Computed values

At the PET-OMAD-S+D3(BJ) (machine-learned potential) level, Rb2ZnSnTe4 (I-42m) (on the lattice of Rb2CdSnTe4) shows a bulk modulus K of 21 GPa.

According to DFT-PBEsol, AgPbSeF (P4/nmm, no. 129) has a bulk modulus K of 67 GPa.